gaseous CH2BrI⁺ (doublet, rearranged, cation of: bromoiodomethane) was studied in ωB97X-D3(BJ), where its Hirshfeld spin population on the Br atom equals 0.35 and its Hirshfeld spin population on the I atom equals 0.64.